First-principles data

SiMe3(NMe2) adsorbed on amorphous Al2O3 with 7.2 OH per nm², coverage 0.90 per nm², intact
functional: rev-vdW-DF2//r²SCAN+rVV10
remark: not checked against measurements; one small patch, and a learned potential made the glass; the surface is metastable, as it has a lower form
electronic adsorption energy ΔE_ads, exothermic negative: -1.04 eV

acetylacetone (enol) adsorbed on α-cristobalite SiO2(101) with 4.9 single silanols per nm², coverage 0.61 per nm², intact
functional: CCSD(T)-corrected RPA+rSE//r²SCAN+rVV10
remark: this method missed its lab check
electronic adsorption energy ΔE_ads, exothermic negative: -0.89 eV

SiCl4 on Si(111) whose top Si atoms each carry one CH3, coverage 0.87 per nm², intact
functional: rev-vdW-DF2//r²SCAN+rVV10
remark: not checked against measurements
electronic adsorption energy ΔE_ads, exothermic negative: -0.29 eV

Ru(cymene)(chd) adsorbed on Ru(0001) precovered with 3.8 NH per nm², 1.59 nm² cell, chd: 1,3-cyclohexadiene, cymene: p-cymene
functional: rev-vdW-DF2
remark: this method missed its lab check on clean surfaces
adsorbate binding energy (negative = attractive): -1.08 eV

adsorbed CH4 on bare Ir(111), coverage 0.98 per nm², intact
functional: r²SCAN+rVV10
remark: this method missed its lab check
electronic adsorption energy ΔE_ads, exothermic negative: -0.19 eV

tBuNH2 adsorbed on amorphous HfO2 with 6.7 OH per nm², coverage 0.84 per nm², intact
functional: ωB97M-V//r²SCAN+rVV10
remark: not checked against measurements; one small patch, and a learned potential made the glass
electronic adsorption energy ΔE_ads, exothermic negative: -1.45 eV

SiMe3(OEt) adsorbed on hydroxylated monoclinic ZrO2(-111), with 4.5 bridging OH per nm², coverage 0.75 per nm², intact
functional: RPBE-D3//r²SCAN+rVV10
remark: not checked against measurements; a bond of the surface opens
electronic adsorption energy ΔE_ads, exothermic negative: -0.88 eV

O2 adsorbed on bare anatase TiO2(101), coverage 0.86 per nm², intact
functional: RPBE-D3//r²SCAN+rVV10
remark: not checked against measurements
electronic adsorption energy ΔE_ads, exothermic negative: -0.09 eV